Computed values

| compound | space group | system | theory | remark | calculated VBM–CBM gap [eV] | measured |
|---|---|---|---|---|---|---|
| AgCl | P42/mnm | (100) surface, 14.1 Å film | HSE06 | - | 2.5 | bulk AgCl (Fm-3m): band gap = 3.2 eV (indirect) |
| Zr$_{3}$RuO(110) slab | Cmcm, No. 63 | 9.4 Å film | HSE06 | - | 0.0 | - |
| Ga$_{3}$AlP$_{2}$Sb$_{2}$(11$\bar{2}$0) slab | P3m1, No. 156 | 6.1 Å film | r²SCAN | - | 0.7 | - |
| MgTiIrGa(110) slab | F$\bar{4}$3m, No. 216 | 19.7 Å film | HSE06 | - | 0.0 | - |
| Sr$_{3}$AuIn$_{3}$Ge$_{2}$(10$\bar{1}$0) slab | P$\bar{6}$2m, No. 189 | 6.5 Å film | r²SCAN | - | 0.0 | - |
| Co$_{2}$Ni$_{2}$CuRu$_{2}$ | Pm, No. 6 | - | r²SCAN | - | 0.0 | - |
| TiTa$_{5}$ | P2$_{1}$/m, No. 11 | - | r²SCAN | - | 0.0 | - |
| Nb$_{3}$WSe$_{8}$ | Cm, No. 8 | ultrathin sheet, 1 layer | HSE06+D3(BJ) | - | 0.0 | - |
| CaPtZnAl$_{2}$(100) slab | I4mm, No. 107 | 8.2 Å film | HSE06 | - | 0.0 | - |
| HfZrMoGe$_{2}$ | Cmmm, No. 65 | - | v2-sregTM | - | 0.0 | - |
| In$_{2}$Ga$_{2}$S$_{5}$Se(100) slab | C2, No. 5 | 18.6 Å film | HSE06 | doubtful: the cells may differ in a second way, such as a distortion that only some of them made, so their differences needn't come from the stated change | 1.9 | - |
| IrRh2Pt | R-3m | (10-10) surface, 7.8 Å film | r²SCAN | - | 0.0 | - |
| CmO | Fm$\bar{3}$m, No. 225 | - | HSE06 | not the ground state; doubtful | 0.0 | - |
| MnZrS$_{3}$(100) slab | P2$_{1}$/m, No. 11 | 13.9 Å film | HSE06 | - | 0.0 | - |
| Cu$_{8}$Sn$_{3}$ | C2/m, No. 12 | - | HSE06 | - | 0.0 | - |
| HfPd$_{2}$Au(110) slab | P4/mmm, No. 123 | 7.3 Å film | HSE06 | - | 0.0 | - |
| LiCa$_{4}$Sc$_{3}$ | Cmmm, No. 65 | - | HSE06 | - | 0.0 | - |
| lead monotelluride | P6$_{3}$/mmc, No. 194 | - | LDA | - | 0.0 | PbTe (phase not stated): band gap = 0.31 eV (300 K, at L point) |
| MgScNi(001) slab | Cmcm, No. 63 | 9.4 Å film | r²SCAN | - | 0.0 | - |
| TaCu$_{2}$Al(110) slab | P4mm, No. 99 | 4.0 Å film | HISS | - | 0.0 | - |
| Ti$_{4}$VBi$_{2}$(100) slab | I4/mcm, No. 140 | 10.4 Å film | HSE06 | - | 0.0 | - |
| CaAl$_{2}$Te$_{4}$(100) slab | I422, No. 97 | 16.0 Å film | sX-LDA | - | 2.0 | - |
| Ga$_{2}$Se$_{3}$S$_{2}$ | Cm, No. 8 | - | LC-ωPBE | - | 7.4 | - |
| LiC2HO2 | P-1 | (010) surface, 14.1 Å film | HSE06@PBE | - | 4.5 | - |